crystal; space group; theory; density of electronic states g(E) within roughly 0.4 eV on either side of the Fermi level [states/eV per atom]
VMo3Se8; Imm2, No. 44; rev-vdW-DF2; 0.364